Calculated properties

PET-MAD-S 1.6 (machine-learned potential) gives InGa2AlAs4 (space group Pm, no. 6) (under uniaxial strain of +2.4% in the [010] direction, other dimensions fixed) a strain energy per atom of 4.930 meV/atom and a uniaxial normal stress (compression negative) of 2.669 GPa.

PET-MAD-S 1.6+D3(BJ) (machine-learned potential) gives an isolated sheet of HfSTe (+0.75% in-plane biaxial strain) (remark: without LO-TO splitting) a highest Γ-point phonon frequency of 300 cm^-1.

LDA predicts that Mn6RuPtN2 (space group P4/mmm, no. 123) (remark: doubtful) has a near-Fermi-level density of states (DOS, window half-width ≈ 0.2 eV) of 0.891 states/eV per atom, a spin polarisation in the vicinity of the Fermi level of 18.81 % and a largest atomic spin magnetic moment of 2.713 Bohr magnetons.

optB88-vdW gives scheelite-type NaO4I (space group I41/a, no. 88) (under biaxial strain of -3% in the (001) plane) an electron effective mass of 0.49 m_e.

HSE06@PBE predicts that MgO (space group Fm-3m, no. 225) (under biaxial strain of +1.6% in the (001) plane) has a computed minimum direct energy gap of 6.254 eV. In experiments on unstrained MgO (magnesia, Fm-3m), the band gap is 7.8 eV.

rev-vdW-DF2 predicts that Ge2V2Te5 (space group P-3m1) has a formation enthalpy of -0.10 eV/atom.

PBEsol gives Ru3Nb3CN5 (space group P4mm) a V/N of 10.1 Å³/atom.

MACE-MPA-0 (machine-learned potential) predicts that Fe2Pt3Ni3 (space group P4mm, no. 99) (-2% axial strain in the [001] direction) has a V/N of 13.2 Å³/atom.

r2SCAN gives CaCdO2 (space group P4/mmm) a near-Fermi-level density of states (DOS, window half-width ≈ 0.2 eV) of 0.062 states/eV per atom.

r2SCAN+D3(BJ) gives TaNbSeSTe2 (space group P3m1) (at 4 GPa) a computed E_gap of 0.00 eV.

PBEsol gives Al2Cu (space group P-3m1, no. 164) (under biaxial strain of +3% in the (11-20) plane) (remark: without LO-TO splitting) a highest Γ-point phonon frequency of 314 cm^-1.

LDA gives TiSSe (space group R3m, no. 160) a mean carrier speed at the Fermi energy of 2.066 10⁵ m/s.